[DFT-r2SCAN] amorphous Ga-Zn-O with Ga:Zn = 5:1, Ga atom (with a share of the trapped electrons; neighbours O at 1.90, 1.90 and 1.96 Å; nearest metal Ga at 2.64 Å; 1.52 Å from the defect) at an O vacancy (charge 0; the missing O was bonded to 3 Ga; nearest metals Ga at 1.5 Å, Ga at 1.8 Å, Ga at 2.4 Å, Zn at 3.2 Å and Ga at 3.5 Å) (remark: not checked against measurements; a learned potential made the glass; with the core hole its sign may differ): Ga 1s binding energy shift in the initial-state approximation, relative to the Ga mean in the pristine film = 0.19 eV, ΔE_B(Ga 1s, initial state) with respect to the same site in the defect-free cell = 0.01 eV
[DFT-r2SCAN] amorphous Ga2O3, Ga atom (bonded to 6 O; to 5 O without the defect; 2.52 Å from the defect) at interstitial H (charge -1; as a hydroxyl; nearest metals Ga at 2.3 Å, Ga at 2.5 Å, Ga at 2.7 Å, Ga at 2.8 Å and Ga at 3.0 Å) (remark: not checked against measurements; a learned potential made the glass; metals trap two of the electrons; includes a lasting rearrangement of the glass; without the cell's charged background, about 0.2 eV higher per unit of positive charge; with the core hole its sign may differ): Ga 1s binding energy shift in the initial-state approximation, relative to the Ga mean in the pristine film = -0.33 eV, ΔE_B(Ga 1s, initial state) with respect to the same site in the defect-free cell = -0.36 eV
[DFT-r2SCAN] amorphous Ga-Zn-O with Ga:Zn = 2:1, Ga atom (bonded to 4 O; 2.49 Å from the defect) at interstitial H (charge -1; as a hydroxyl; nearest metals Zn at 2.3 Å, Ga at 2.4 Å, Ga at 2.5 Å, Zn at 2.6 Å and Ga at 3.3 Å) (remark: not checked against measurements; a learned potential made the glass; it may ionize in a larger cell; metals trap two of the electrons; without the cell's charged background, about 0.2 eV higher per unit of positive charge; with the core hole its sign may differ): Ga 1s binding energy shift in the initial-state approximation, relative to the Ga mean in the pristine film = -0.04 eV, ΔE_B(Ga 1s, initial state) with respect to the same site in the defect-free cell = 0.15 eV